Simulation summary

1. AgNO3 [R-3c]: HSE06 min[E_CB2(k) − E_CB1(k)] for k near the CBM (HSE06, up to 5 eV) 0.00 eV
2. Mg4Ti5MoO16 [P1]: r²SCAN calculated density 3.98 g/cc, formation energy ΔE_cp relative to the most competing phases 70 meV per atom, cohesive energy 6.18 eV/atom
3. (001)-oriented HfGeSe surface [P4/nmm]: r²SCAN+rVV10 surface energy per unit area 0.49 J/m²
4. (210)-oriented MnFeCo2 surface [Fm-3m]: r²SCAN work function Φ 4.13 eV
5. CuInSiSe4 [I-4]: r²SCAN+rVV10 total magnetic moment per atom 0.00 μB/atom
6. Mg2(BO3)F [Pnma]: r²SCAN calculated density 3.11 g/cc, formation energy ΔE_cp relative to the most competing phases 5 meV per atom, cohesive energy 5.81 eV/atom
7. Si19Te8 [R3c], Ti_Si: r²SCAN, against HSE06's band edges E_C − E_D 0.89 eV, acceptor level above the VBM 1.18 eV, min(E_T − E_V, E_C − E_T) for the deepest defect level 0.52 eV
8. Sn2O3 [R-3]: HSE06 calculated direct gap E_g^dir 3.54 eV, calculated density 5.03 g/cc, formation energy ΔE_cp relative to the most competing phases 47 meV per atom
9. Y7Al24VO48 [P1]: r²SCAN formation enthalpy -3.39 eV/atom
10. Ti4CO [R-3m]: r²SCAN formation enthalpy -1.25 eV/atom
11. (010)-oriented SrNiAl2 surface [Cmcm]: RPBE energy of adsorption of CO (GGA-RPBE) -1.26 eV
12. Mg8ZnBe7Te16 [I-4]: HSEsol volume per atom 27.4 A^3/atom
13. SrNd2Se4 [I-42d], U: 5, valence: 3: r²SCAN+U, with Nd³⁺ and U = 5 eV r2SCAN+U energy of the highest occupied 4f state -5.1 eV, lowest empty 4f level in r2SCAN+U 2.2 eV
14. (110)-oriented Nb3W surface [Fm-3m]: r²SCAN r²SCAN adsorption energy of H2O -0.69 eV, r²SCAN adsorption energy of NH3 -0.90 eV, r2SCAN adsorption energy difference (H2O minus NH3) 0.211 eV
15. Cd2OTe [I-42d], In on Cd's site: a hydrogen-like model (on r²SCAN's band mass) (remark: a hydrogen-like estimate) donor level below the CBM (HSE06) 0.00 eV, min(E_T − E_V, E_C − E_T) for the deepest defect level in HSE06 0.00 eV
16. GdAu2 [I4/mmm]: r²SCAN formation enthalpy -0.85 eV/atom